With HSE06 hybrid DFT, we obtain for Rb2K2AuBr2Cl (space group P2/m, monoclinic) a lattice constant a of 8.332 Å, a lattice constant b of 4.785 Å, a lattice constant c of 8.360 Å, a density of 3.392 g/cm³, a mean distance to the nearest neighbour of 3.368 Å and a β of the conventional cell of 109.6 °.